Simulation summary

We ran r2SCAN+rVV10 on the reaction O-AlMeCl* + OH → O-AlCl(OH)* + Me (ligand's substitution by a radical; following O-H* + AlMe2Cl → O-AlMeCl* + CH4; the grafted Al is bonded to one O and one OH of the surface) on SiO2(101) surface (α-cristobalite) bearing 4.9 OH/nm² as single silanols (A = 1.63 nm² per surface cell) (remark: not checked against measurements; the surface has already gained unpaired spins) and found that its E_ads of the unreacted molecule (negative = bound) is -1.61 eV. When the etch step Cl2(g) → Cl (on the site's neighbour Si) + Cl (on the site's own Si), with the surface's Si-Si parted (the first reaction of Cl2 near the Si-Si back bond of (*Si)(*SiH)2SiH) on (110) surface of silicon with every outermost atom terminated by a single hydrogen atom (simulation cell of 1.25 nm²) is calculated with RPBE//r2SCAN+rVV10 (remark: not checked against measurements), the adsorption energy ΔE_ads of the unreacted species (more negative = more strongly bound) is 0.05 eV and the E(product) − E(separated reactants) is -1.55 eV. When the etch step (*Ge)GeF3 + H2O(g) → *GeH + GeF3(OH)(g) (H2O breaking the last Ge-Ge back bond) on (111) surface of germanium with every outermost atom terminated by a single hydrogen atom (simulation cell of 1.25 nm²) is calculated with HSE06-D3(BJ)//r2SCAN+rVV10 with a ωB97M-V cluster correction (remark: not checked against measurements), the adsorption energy ΔE_ads of the unreacted species (more negative = more strongly bound) is -0.32 eV, the ΣE(isolated products) − ΣE(isolated reactants) is 0.70 eV, the ΔE (separated reactants → adsorbed products) is 0.42 eV and the desorption energy E_des of the volatile product is 0.28 eV.